First-principles data

crystal & symmetry & theory & remark & computed band gap [eV] & observed \\
\hline
La16TbIr15O48 & P-1, no. 2 & r2SCAN meta-GGA & 4f levels left out & 1.11 & - \\
Ca2LaGa3ZrSi2O14 & C2, no. 5 & HSE06 hybrid DFT & - & 5.91 & - \\
GdZr6NbO16 & P1, no. 1 & HSE06 hybrid DFT & - & 4.88 & - \\
Cd2Al2S5 & P-3m1 & G0W0 with spin-orbit coupling & - & 2.54 & - \\
Na3Li8CuAl12O24 & R-3m, no. 166 & HSE06 hybrid DFT & - & 4.07 & - \\
Sr2ZrGeO6 & Pnma, no. 62 & HSE06 hybrid DFT & - & 5.24 & - \\
AlHSiO4 & P2/m, no. 10 & HSE06 hybrid DFT & - & 7.53 & - \\
In3Ga4Al5As12 & I-4, no. 82 & DD-RSH-CAM with spin-orbit coupling & - & 1.69 & - \\
PbMg7PdSn15O40 & Pm, no. 6 & HSE06 hybrid DFT & - & 1.80 & - \\
aluminum nitride & P42/mnm, no. 136 & HSE06 hybrid DFT & - & 5.20 & AlN (hexagonal, P63mc): band gap = 5.9 eV (293 K) \\
thallium(III) phosphate & Pnma, no. 62 & HSE06 hybrid DFT & - & 2.85 & - \\
BaSr2AgCdS3F3 & P-4m2, no. 115 & G0W0 with spin-orbit coupling & - & 2.86 & - \\
Y2Hf3N6 & C2/m, no. 12 & HSE06 hybrid DFT & - & 1.47 & - \\
PbBi2Te7 & P-3m1, no. 164 & HSE06 hybrid DFT & without spin-orbit coupling & 0.83 & - \\
Ba12Lu23AuO48 & P1 & HSE06 hybrid DFT & - & 2.88 & - \\
As6S5 & P1, no. 1 & DD-r2SCANH with spin-orbit coupling & - & 2.51 & - \\